When chalcopyrite cadmium tin diarsenide is calculated with r2SCAN+rVV10, the −ε′/ε″ (1550 nm) is 0.00, the R at 1550 nm is 35 %, the visible light transmittance of a film 10 nm thick is 36 % and the variation of reflectance R with polarisation at 1550 nm is 0 points.